DFT results

Within rev-vdW-DF2, a neutral sulfur vacancy (next to 2 Mo and 1 Ti) in TaMo2TiS8 (space group Pmm2) (pure-element reservoirs, 24-atom supercell) (remark: doubtful: it includes the strain energy of another functional's geometry) is found to have a formation enthalpy of 2.49 eV.

Within MACE-MPA-0 (machine-learned potential), a neutral tungsten vacancy in WTaN2 (space group Imm2) (pure-element reservoirs, 32-atom supercell) is found to have a formation enthalpy of -0.15 eV.